Simulation summary

Task: estimate the r2SCAN+rVV10 result for CuSi2P3 (Imm2, #44).
Answer: total magnetic moment per atom 0.0 μ_B/atom

Q: What does r²SCAN give for AlTa2N3 (P63/mmc)?
A: The total magnetic moment per atom is 0.0 μ_B/atom.

Q: What does r²SCAN give for RbIrPbH6 (F-43m, #216)?
A: The total magnetic moment per atom is 0.0 μ_B/atom.

Task: estimate the r²SCAN result for Ca4GeN4 (P21/c, #14).
Answer: total magnetic moment per atom 0.0 μ_B/atom